DFT results

## homoepitaxial growth of Pd on Pd(100) at 325 K with a flux of 0.001 ML s⁻¹
VASP (PBE) results
terrace diffusion barrier: 0.737 eV
activation barrier for downward interlayer transport: 0.901 eV
log10 of the island density in cm⁻²: 12.75
bare area fraction of the seed at θ = 1 ML: 31.0 %
fraction of atoms exchanged into the seed layer: 0.0 %

## homoepitaxial growth of Rh on Rh(100) at 670 K with a flux of 0.1 ML s⁻¹
VASP (PBE) results
terrace diffusion barrier: 0.800 eV
activation barrier for downward interlayer transport: 1.03 eV
log10 of the island density in cm⁻²: 11.73
bare area fraction of the seed at θ = 1 ML: 15.9 %
fraction of atoms exchanged into the seed layer: 0.0 %

## Pd grown on Rh(100) at 440 K with a deposition rate of 0.1 ML/s
PBE results
terrace diffusion barrier: 0.725 eV

## Au grown on Pd(100) at 340 K with a deposition rate of 0.2 ML/s
VASP (PBE) results
terrace diffusion barrier: 0.601 eV
activation barrier for downward interlayer transport: 0.497 eV
log10 of the island density in cm⁻²: 12.73
bare area fraction of the seed at θ = 1 ML: 3.75 %
fraction of atoms exchanged into the seed layer: 0.0 %

## homoepitaxial growth of Ag on Ag(100) strained by +2%, at 300 K and a flux of 1 ML s⁻¹
VASP (PBE) results
terrace diffusion barrier: 0.470 eV
activation barrier for downward interlayer transport: 0.600 eV
log10 of the island density in cm⁻²: 12.59
bare area fraction of the seed at θ = 1 ML: 30.1 %
fraction of atoms exchanged into the seed layer: 0.0 %